Simulation summary

PBEsol on HSE06 geometries gives the Ir$_{\mathrm{Hf}}$ defect in monoclinic hafnium oxide (charge state 0, total spin 1/2, approximate point group C1) a total spin-up minus spin-down population of the Hf atoms of 0.03 electrons, a total spin-up minus spin-down population of the Ir atoms of 0.66 electrons and a total spin-up minus spin-down population of the O atoms of 0.32 electrons.
DD-PBE0 on HSE06 geometries gives N$_{\mathrm{O}}$-Ta$_{\mathrm{Hf}}$ in ordered Hf$_{0.5}$Zr$_{0.5}$O$_{2}$ in Pc, No. 7 (polar orthorhombic polymorph, (001) planes occupied alternately by hafnium and zirconium, net charge -1, electron spin 1/2, at the oxygen position averaging 2.19 Å from 2 Hf and 2 Zr, symmetry close to C1) a total spin-up minus spin-down population of the Hf atoms of 0.02 electrons, a total spin-up minus spin-down population of the N atoms of 0.02 electrons, a total spin-up minus spin-down population of the O atoms of 0.21 electrons, a total spin-up minus spin-down population of the Ta atoms of 0.63 electrons and a total spin-up minus spin-down population of the Zr atoms of 0.11 electrons.